Simulation summary

Q: What does LDA (VWN) give for trigonal ReSnS4 in P3m1, No. 156?
A: The total magnetic moment per atom is 0.11 μ_B/atom.

Q: What does PBEsol give for rhombohedral Co4Rh in R-3m, No. 166 (+1.5% strain along [0001], no Poisson relaxation)?
A: The total magnetic moment per atom is 1.45 μ_B/atom.

Q: What does r2SCAN give for TiVO4 in P-421m (-2% uniaxial strain along [001])?
A: The total magnetic moment per atom is 0.17 μ_B/atom.

Q: What does r2SCAN give for ScCo3P2 in P6/mmm?
A: The total magnetic moment per atom is 0.02 μ_B/atom.

Q: What does r2SCAN give for monoclinic CoSr2TeO6 in P2_1/c, No. 14?
A: The total magnetic moment per atom is 0.00 μ_B/atom.

Task: estimate the LDA result for gaspéite (NiCO3).
Answer: total magnetic moment per atom 0.00 μ_B/atom

Q: What does r2SCAN give for hexagonal NiCu in P-6m2, No. 187 (P = 2.5 GPa) (remark: doubtful)?
A: The total magnetic moment per atom is 0.17 μ_B/atom.

Task: estimate the PBEsol+U result for orthorhombic Mn2SeSO8 in Amm2, No. 38 (in the ferromagnetic phase).
Answer: total magnetic moment per atom 0.83 μ_B/atom

Task: estimate the PBE+U result for Ba2MnFeO5 in Fmmm.
Answer: total magnetic moment per atom 0.09 μ_B/atom

Q: What does HSE06 give for monoclinic Mn2Cd4Se3Te3 in Pm, No. 6 (-3.6% equibiaxial strain in (001), other strain components zero)?
A: The total magnetic moment per atom is 0.83 μ_B/atom.

Q: What does mBJ give for rhombohedral TiZrMn2O6 in R3, No. 146 ((0001) plane strained biaxially by +1.2%) (remark: not the ground state)?
A: The total magnetic moment per atom is 1.00 μ_B/atom.

Task: estimate the PBEsol result for MnFeAl2Sn2 in P-4m2 (-2.4% biaxial strain in the (001) plane).
Answer: total magnetic moment per atom 0.42 μ_B/atom